Simulation summary

[BLYP] Ag₃CrS₄ in P4̄3m, at the lattice parameters of CrAg₃Se₄: density of states within about 0.2 eV of the Fermi level = 0.594 states/eV per atom, spin polarisation near the Fermi level = 54.51 %, largest spin moment on one atom = 1.349 μB
[HSE12+SOC] InMg₂N in R3̄m: density of states within about 0.2 eV of the Fermi level = 0.151 states/eV per atom, mean Fermi velocity = 6.582 10⁵ m/s
[PBEsol] Ag₂Ge₂ScY in P3m1: density of states within about 0.2 eV of the Fermi level = 0.198 states/eV per atom, shear modulus (Hill average) = 51.78 GPa, Young's modulus (Hill average) = 131.8 GPa, elastic constant C11 = 180.7 GPa, elastic constant C12 = 90.98 GPa, elastic constant C13 = 51.89 GPa
[WC] MoNbP₃Ti in R3: density of states within about 0.2 eV of the Fermi level = 0.206 states/eV per atom
[PBEsol] In4Se3 in R-3m, on the lattice of In4Te3: density of states within about 0.2 eV of the Fermi level = 0.459 states/eV per atom
[r²SCAN+SOC] CMoNTi in R3̄m: density of states within about 0.2 eV of the Fermi level = 0.482 states/eV per atom
[SCAN+rVV10] LiRhTe₂ in P3̄m1: density of states within about 0.2 eV of the Fermi level = 0.252 states/eV per atom, mean Fermi velocity = 3.499 10⁵ m/s
[PBEsol+SOC] AuSO4 in I-4: density of states within about 0.2 eV of the Fermi level = 0.693 states/eV per atom
[HISS+SOC] Nb₆TiV in P4/mmm, at the lattice parameters of TiVMo₆: density of states within about 0.2 eV of the Fermi level = 1.106 states/eV per atom
[LDA] CRu₂YZn₂ in P4/mmm: density of states within about 0.2 eV of the Fermi level = 0.458 states/eV per atom
[TM] AgAl₂Cu in P6₃mc: density of states within about 0.2 eV of the Fermi level = 0.222 states/eV per atom
[PBEsol] CuTi₂ in I4/mmm: density of states within about 0.2 eV of the Fermi level = 0.599 states/eV per atom, mean Fermi velocity = 3.233 10⁵ m/s, Drude plasma energy (mean over directions) = 3.617 eV, Drude plasma energy (in the basal plane) = 3.607 eV, Drude plasma energy (along c) = 3.637 eV, resistivity times mean free path, ρλ (mean over directions) = 15.29 10⁻¹⁶ Ω m²